First-principles data

Within r2SCAN+rVV10, the reaction Zn-O + NH3 → Zn-NH2 + H-O of one molecule with one Zn-O bond in ZnSnO3 in non-crystalline form (at one 1.92 Å bond picked for a low transition state, with the attacked Zn bonded to 4 O, and the leaving O to 2 Zn and 1 Sn at angles of 123° and 125° to the bond) (remark: this method missed its lab check on reaction energies; a learned potential made the glass; other bonds change too; the search is unsure in glasses with a metal; the attacked bond doesn't fully break) is found to have a Gibbs free energy of reaction at 25 °C with each gas at 1 bar of 1.32 eV, a Gibbs free energy of reaction at 400 °C with each gas at 1 bar of 1.97 eV and a Gibbs free energy of reaction at 900 °C with each gas at 1 bar of 2.80 eV.